Calculated properties

r2SCAN+rVV10 run on Sc2O in Pn-3m finished: formation energy = -2.0 eV per atom
r2SCAN+rVV10 run on Ga₄Se₃Te₃ in #1 finished: formation energy = -0.5 eV per atom
r2SCAN+rVV10 run on NiAs-type platinum monobismuthide finished: formation energy = -0.3 eV per atom
DFT-r2SCAN run on B₄LaW in #55 finished: formation energy = -0.5 eV per atom